1. diamond cubic Si [Fd-3m], Au on Si's site next to interstitial F, charge +1, spin 1/2, about Cs symmetry, nucleus: Si with 4 Si at 2.35 to 2.36 Å, 3.69 Å from the atom with the most spin, mean of 2 alike: r2SCAN on HSE06 geometries (remark: the isotropic part lacks core polarization) Si-29 contact hyperfine constant -17.6 MHz, ²⁹Si anisotropic hyperfine parameter b (with A∥ = a + 2b) -2.85 MHz
2. 4H-SiC [P6<sub>3</sub>mc], B<sub>Si</sub>–V<sub>C</sub> pair, 4H polytype, charge 0, spin 1/2, on the hexagonal site of C and the quasi-cubic site of Si, about Cs symmetry, nucleus: Si with 4 C at 1.88 Å, 3.04 Å from the atom with the most spin, mean of 2 alike: r2SCAN on HSE06 geometries (remark: the isotropic part lacks core polarization) Si-29 contact hyperfine constant -27.0 MHz, ²⁹Si anisotropic hyperfine parameter b (with A∥ = a + 2b) -2.22 MHz
3. beta-Si<sub>3</sub>N<sub>4</sub> [P6<sub>3</sub>/m], S<sub>N</sub>, charge -2, spin 1/2, on the N site with 3 Si at a mean 1.74 Å, about C1 symmetry, nucleus: Si with 4 N at 1.70 to 1.75 Å, 5.49 Å from the atom with the most spin: r2SCAN on HSE06 geometries (remark: this charge is never the stable one; the isotropic part lacks core polarization) Si-29 contact hyperfine constant -22.4 MHz, ²⁹Si anisotropic hyperfine parameter b (with A∥ = a + 2b) -1.21 MHz
4. alpha-quartz SiO<sub>2</sub>, F<sub>O</sub>–H<sub>i</sub> pair, charge -1, spin 1/2, about C1 symmetry, nucleus: Si with 1 H at 1.63 Å, 3 O at 1.67 to 1.71 Å, 1 F at 1.68 Å and 1 Si at 2.58 Å, 2.58 Å from the atom with the most spin: HSE (remark: this charge is never the stable one; the isotropic part lacks core polarization) Si-29 contact hyperfine constant 23.8 MHz, ²⁹Si anisotropic hyperfine parameter b (with A∥ = a + 2b) -9.12 MHz
5. Si2N2O [Cmc21], vacancy of N, charge 0, spin 1/2, about C1 symmetry, nucleus: Si with 1 O at 1.65 Å and 2 N at 1.77 Å, 2.77 Å from the atom with the most spin: r2SCAN on HSE06 geometries (remark: a lower, rearranged state exists; the state is in doubt; the isotropic part lacks core polarization) Si-29 contact hyperfine constant 50.3 MHz, ²⁹Si anisotropic hyperfine parameter b (with A∥ = a + 2b) -8.81 MHz